orthorhombic V5Pb [Cmmm, #65] by PBEsol+SOC => DOS near EF (about ±0.2 eV) 0.922 states/eV per atom
cubic LiHfCu4 [F-43m, #216] by DFT (r2SCAN) => DOS near EF (about ±0.2 eV) 0.533 states/eV per atom
hexagonal MoRu2Ni [P-6m2, #187], external pressure of 4.5 GPa by hybrid DFT (HSE06) => DOS near EF (about ±0.2 eV) 0.915 states/eV per atom, Fermi-surface average of vF 3.862 10⁵ m/s
cubic Ca2PtPd [Fm-3m, #225] by DFT (LDA) => DOS near EF (about ±0.2 eV) 0.237 states/eV per atom
cubic PtZnIn [F-43m, #216] by SG4 => DOS near EF (about ±0.2 eV) 0.396 states/eV per atom, Fermi-surface average of vF 10.30 10⁵ m/s
Rh2ZnIn [P4/mmm] by optB88-vdW => DOS near EF (about ±0.2 eV) 0.345 states/eV per atom, Fermi-surface average of vF 5.759 10⁵ m/s
orthorhombic YZrPd2 [Amm2, #38] by hybrid DFT (HSE06) => DOS near EF (about ±0.2 eV) 0.517 states/eV per atom, Fermi-surface average of vF 4.525 10⁵ m/s
tetragonal Ni5AsTe2 [I4/mmm, #139] by SG4 => DOS near EF (about ±0.2 eV) 0.731 states/eV per atom
tetragonal CaRu2SiP [I4mm, #107] by revTPSS => DOS near EF (about ±0.2 eV) 0.535 states/eV per atom
rhombohedral Pt3Cu2 [R-3m, #166], external pressure of 8 GPa by PBEsol+SOC => DOS near EF (about ±0.2 eV) 0.764 states/eV per atom
orthorhombic GeTa3C3Sn [Amm2, #38] by DFT (PBEsol) => DOS near EF (about ±0.2 eV) 0.386 states/eV per atom, G_VRH 29.07 GPa, polycrystalline Young's modulus (Hill) 81.39 GPa, Poisson's ratio (Voigt–Reuss–Hill average) 0.400, longitudinal sound velocity vl (polycrystalline) 4.251 km/s, speed of sound (shear waves, polycrystal) 1.736 km/s
Ta4Mo [R-3m], +2.25% uniaxial strain along [11-20], other dimensions held by rev-vdW-DF2 => DOS near EF (about ±0.2 eV) 1.114 states/eV per atom